## orthorhombic Na2PtO2(001) with a 3C-Ag(111) overlayer
r²SCAN+rVV10 results
remark: this method failed a lab check: work of separation
interface separation energy: 0.667 J m-2

## cubic Si(110) with a tetragonal BaTiO3(100) overlayer, lattice match 3
r²SCAN+rVV10 results
interface separation energy: 1.40 J m-2
minimum atom–atom distance between film and substrate: 1.65 Å
interface dipole barrier: -0.527 eV